First-principles data

r2SCAN+D3(BJ) predicts that a two-dimensional (2D) nanosheet of ordered Sn0.5Ge0.5Bi2Se4 (remark: doubtful) has a valence band maximum below the vacuum level of 5.79 eV.
PBEsol gives a two-dimensional (2D) nanosheet of SnCdSeTe (remark: doubtful) a valence band maximum below the vacuum level of 4.73 eV.
MVS gives C4H8CuN2O4 in P21/c (at 2 GPa) a calculated electronic band gap of 1.34 eV.
mBJ predicts that hexagonal Y2O3 in P-3m1, no. 164 (-3.6% uniaxial strain along [1-100], other dimensions held) has an average electron effective mass of 0.90 m_e.
r2SCAN gives ordered Ir3In0.5Al0.5 in P4/mmm, no. 123 a density of states N(E) averaged over approximately EF ± 0.2 eV of 0.980 states/eV per atom.
r2SCAN predicts that Ge3SeTe2 in P3m1, no. 156 has an a-axis lattice constant of 4.103 Å, a cell length c of 10.87 Å, a crystallographic density Dx of 5.787 g/cm^3 and a mean NN distance of 2.756 Å.
r2SCAN+SOC predicts that Nb10Pb7 in P-31m has a cell volume per atom of 21.1 Å³/atom.
rev-vdW-DF2 gives ordered SnVS0.5Te3.5 in P3m1, no. 156 a cell volume per atom of 26.6 Å³/atom.